Simulation summary

According to r2SCAN with HSE06 band edges, Br on As's site in zinc-blende AlAs [F-43m] has a (+/2+) thermodynamic transition level above the valence band edge of 1.58 eV, a (+/2+) thermodynamic transition level below the conduction band edge of 0.51 eV, a (0/+) thermodynamic transition level above the valence band edge of 1.85 eV and a (0/+) thermodynamic transition level below the conduction band edge of 0.23 eV.

At the HSE06 ΔSCF on r2SCAN+rVV10 geometries level, a Cl atom (in Cl3H3MoN2; bonded to Mo; accepting 2 H bonds from O) of the adsorbed product of the step O-MoCl4* + N2H4 → O-MoCl3(NHNH2)* + HCl (earlier: MoCl5 binds at O-H and loses Cl as HCl) on low-cristobalite SiO2 (101) facet terminated by single silanols at 4.9/nm² (coverage 0.61 per nm²) (remark: its lab check passed, but had no case like this; the product may have lower forms) shows a Cl 2p3/2 core ionization energy (relative to the vacuum level of the surface with no adsorbate, calibrated using one experimental peak) of 204.09 eV.

According to ωB97M-V/SMD//B3LYP-D4 with no outer waters, [Au(NH3)2(OH)(H2O)]2+ (solvent: water) (square planar, singlet) has a q_IAO(Au) of 1.44 e, an average net charge per ammonia ligand from IAO population analysis of 0.38 e, an IAO fragment charge of the hydroxido ligand of -0.43 e, an IAO-derived charge of the aquo ligand of 0.23 e and an IAO charge on the most positive H of 0.466 e.

According to r2SCAN+rVV10//rev-vdW-DF2, the reaction BH2OC(CF3)(CHC(CF3)(O))* → hfac* + BH2* on Ir(111) (hfac: hexafluoroacetylacetonate) (remark: not checked against measurements; a bond is so stretched that an adsorbate may be little more than its pieces) has a surface reaction energy ΔE, each adsorbate in its own cell of -0.06 eV.

According to r2SCAN on r2SCAN+rVV10 geometries, a surface O atom (bonded to 3 Ir; 1.1 Å below the surface's top heavy atom; one of 12 alike) of clean IrO2(110) slab (remark: the thin slab distorts) has a ground-state partial charge on O from Bader analysis of -0.87 e, a Bader atomic charge q(O) in the core-hole final state, hole charge counted of -0.63 e and an initial-state ΔBE(O 1s) range across like atoms (max − min) of 0.14 eV.

At the r2SCAN meta-GGA level, N migration by the interstitial mechanism in NiSi [Pnma] (at the highest saddle for diffusion in three dimensions, N next to 2 Si and 2 Ni) (remark: rough, from a coarse k-mesh) shows a relaxation volume ΔV_rel of 10.1 Å^3.

According to rev-vdW-DF2, SiI3_ads on molybdenum (321) (remark: this method missed its lab check; some starts fell apart, so it may be short-lived) has an E_form (ref. HI(g), SiH4(g), H2(g)) of -4.90 eV.

At the LAK on r2SCAN geometries level, an O atom (bonded to 1 In and 2 Zn; 2.95 Å from the defect) at interstitial H (charge -1; as H on metal; nearest metals Zn at 1.7 Å, In at 1.9 Å, Zn at 3.2 Å, Ga at 3.3 Å and Ga at 3.3 Å) in amorphous In-Ga-Zn oxide (In:Ga:Zn = 1:1:2) (remark: such values missed their lab check; a learned potential made the glass; usually not the lowest form at this charge) shows an electric quadrupole coupling constant C_Q of the O-17 nucleus of 3.38 MHz.

At the ωB97X-D3(BJ) level, the product complex in the MoO2(SiH3)I + SiH3I silylation channel of the gas-phase MoO2I2 + Si2H6 reaction (singlet) shows an entropy with respect to the infinitely separated reactants (298 K, 1 bar) of -142.2 J/(mol K) and a total Hirshfeld charge of the reactant 1 fragment of -0.11 e.

According to transition-state theory on r2SCAN+rVV10, tetrakis(dimethylamido)hafnium adsorbed on a full inhibitor layer of ethanol (bound by EtOH + OH* → C2H5O* + H2O; 5.4 per nm²), less one molecule per cell, on amorphous Al2O3 with 7.2 OH per nm² (1.11 nm² cell) (remark: not checked against measurements; one patch of a glass that a learned potential made; the slab has a lower form; with estimated vibrations) has an Arrhenius parameter E_a of molecular desorption at 250 °C of 0.76 eV, a log10 of the desorption prefactor of the molecularly adsorbed species in s⁻¹ at 250 °C of 19.1, a log10[k_des,mol (s⁻¹)] at 150 °C of 10.0, a log10[k_des,mol (s⁻¹)] at 250 °C of 11.8 and a log10[k_des,mol (s⁻¹)] at 350 °C of 12.9.

At the r2SCAN+rVV10 with HSE06 band edges level, the C_{i} defect in 1T-HfS2 (with the pure elements as reservoirs) (remark: a lower state may be missing; not checked against measurements) shows a formation energy with the Fermi level at midgap of 3.91 eV and a ground-state defect charge for E_F − E_V = E_g/2 of 0.00 e.

At the HISS level, a molecule of O2 occupying an interstice in an amorphous oxide of Ga and Zn in the atomic ratio 1:2 (at a site beside a void where it rests at charge 0 as a triplet O2 molecule, with O bonded to no metal, and O bonded to Zn at 2.48 Å, Fermi level at the conduction band minimum, against O2 gas) (remark: a learned potential made the glass; not checked against measurements, and a related check on crystals missed; without dispersion; one site in one model; includes a lasting rearrangement of the glass) shows a formation energy of the defect in the 0 charge state of 0.23 eV and a formation energy of the defect in the -2 charge state of -2.11 eV.

According to RPBE//rev-vdW-DF2, WOI3 adsorbed on Si-terminated tetragonal WSi2(112) (remark: the same calculation in rev-vdW-DF2 missed its lab check on binding energies; the surface itself rearranges; some starts fell apart, so it may be short-lived) has a Gibbs free energy change on adsorption (harmonic) at 200 °C and 10 Pa of -0.25 eV, a Gibbs free energy change on adsorption (harmonic) at 300 °C and 10 Pa of 0.07 eV and a Gibbs free energy change on adsorption (harmonic) at 400 °C and 10 Pa of 0.38 eV.

At the HSE06+rVV10 on r2SCAN+rVV10 geometries level, single Cu atom on freestanding 1H-WS2 monolayer with one S vacancy in the top S layer (remark: the same calculation in r2SCAN+rVV10 missed its lab check) shows an E_ads at the most favorable site, referenced to the isolated atom, positive for binding of 2.84 eV, a relative energy of the permeation transition state (reference: isolated atom) of 2.92 eV, an energy of the most strongly bound site measured from the adatom state on the pristine sheet of -1.88 eV and an energy relative to an adatom on the pristine sheet at the transition state for passing through of 3.88 eV.

According to DD-PBE0 on HSE06 geometries, the V_{C}–P_{C} complex in 4H-SiC (4H polytype, charge 0, spin 1/2, on the hexagonal site of C and the quasi-cubic site of C, about Cs symmetry, nucleus: P with 4 Si at 2.14 to 2.26 Å, part of the defect, 3.4 Å from the atom with the most spin) (remark: this charge is never the stable one) has a Voronoi spin population of the atom of 0.007 electrons.

At the r2SCAN-D4//ωB97X-D3(BJ) level, the gas-phase dissociative electron attachment e⁻ + PdCp(allyl) → Pd(allyl) + Cp⁻ (remark: not checked against measurements) shows a thermodynamic threshold (T = 0 K) of 1.56 eV.

According to LDA on r2SCAN+rVV10 geometries, an unsupported w-GaN(0001) film (P6_3mc, 10 cation layers) (2×2 cell, with 3 × (OH⁻ added on the positive face and H⁺ added on the negative face) per 35 Å² cell) (remark: not checked against measurements) has a surface energy per unit area (mean of both faces, relative to the crystal and free H2O at 0 K) of 0.1 J m⁻², an excess energy over bulk wurtzite (space group P63mc) and isolated H2O at 0 K of 13.3 meV per cation and a ΔE per surface charge pair added by H2O uptake, vs. the bare slab (negative if favorable) of -4.616 eV.

According to optB88-vdW//rev-vdW-DF2, the reaction RhCl(CO)2* + Si* → Rh(CO)2* + SiCl* on Si-terminated MnP-type RhSi(011) (axes b < a < c) (remark: the same calculation in rev-vdW-DF2 missed its lab check) has an activation energy relative to the separately adsorbed reactants of 0.73 eV.

At the transition-state theory on rev-vdW-DF2//r2SCAN+rVV10 level, the reaction HfCp(NMe2)3 → C11H22HfN3* + H* (by C-H scission; HfCp(NMe2)3 = (cyclopentadienyl)tris(dimethylamido)hafnium) at a full inhibitor layer of C6H6 (bound by C6H6 → C6H6*; 2.5 per nm²) on bare Ru(0001) (1.57 nm² cell, gas at 10 Pa) (remark: not checked against measurements; assumes that the H is carried off; includes a rearrangement of the surface; the inhibitors move aside, over an unknown barrier; with estimated vibrations) shows a log10 of net reaction events per site per second at 150 °C, disregarding competing reactions of -18.0, a log10 of net reaction events per site per second at 250 °C, disregarding competing reactions of -15.9 and a log10 of net reaction events per site per second at 350 °C, disregarding competing reactions of -14.4.

At the ωB97M-V/SMD//B3LYP-D4 level, SiF3-OSi(CH3)3 (a model compound for silanized oxides or low-k films) undergoing Si–O cleavage by OH⁻ in aqueous medium (3 further explicit waters, etchant at 1 mol/L, associative path) (remark: this method missed its lab check) shows a G_rel of the reactant complex (RC) at 25 °C, with the infinitely separated reactants set to zero of 34.4 kJ mol⁻¹, a G(first intermediate, adduct) − G(separated reactants) at 25 °C of -65.2 kJ mol⁻¹, a free energy of the second transition state (formation of the Si–O bond) relative to the isolated reactants at 25 °C of -30.4 kJ mol⁻¹, a Gibbs free energy of the second intermediate (adduct) relative to the separated reactants at 25 °C of -31.9 kJ mol⁻¹, a Gibbs free energy change at 25 °C from the separated reactants to the third transition state (2 H transfers) of 9.4 kJ mol⁻¹ and a Gibbs free energy change for forming the third intermediate (adduct) from the isolated reactants at 25 °C of -19.0 kJ mol⁻¹.

At the ωB97M-V//ωB97X-D3(BJ) level, the gas-phase dissociation CF3CH2CHF2⁻ (rearranged) → CF3CH2⁻ + CHF2 (parent molecule: 1,1,1,3,3-pentafluoropropane) (remark: not checked against measurements; the ion is at best metastable) shows a ΔE_diss(0 K) of 2.16 eV.

According to B3LYP-D4/C-PCM, the second transition state in the aqueous cleavage of the Si-O bond of Si(CH3)3-OSi(OH)3 (a cluster model of a silylated oxide or low-k film) by F⁻ with NH4⁺ (3 further explicit waters, etchant at 1 mol/L, its parts already together, associative path; at this point: Si-O breaks) has an internuclear distance of the scissile Si–O bond to the leaving group of 2.332 Å and an absolute value of the imaginary frequency of 92 1/cm.

At the r2SCAN+rVV10 level, the band of the bend of H bonded to Ge and Si (the higher in wavenumber of 2 such; one mode per cell) at the reacting site after the step H* + H* → H2(g) (with both atoms from the first of two neighbouring top atoms that aren't dimerised (SiH-H and GeH-H); each site atom also has an outer H) on Si(001)-(2×1):H surface (2.4 nm² cell) (remark: the product may have lower forms) shows a harmonic frequency of 723 1/cm and a harmonic frequency with H replaced by D of 520 1/cm.

According to r2SCAN+rVV10, the reaction MoO2Cl2 → MoO2Cl* + Cl* at a full inhibitor layer of butanethiol (bound by BuSH + OH* → C4H9S* + H2O; 5.2 per nm²), less one molecule per cell, on a-InGaZnO4 slab with 6.9 surface OH per nm² (1.16 nm² cell) (remark: not checked against measurements; one patch of a glass that a learned potential made; the slab has a lower form) has a reaction energy with the products still adsorbed, referenced to the separated reactants of -1.14 eV.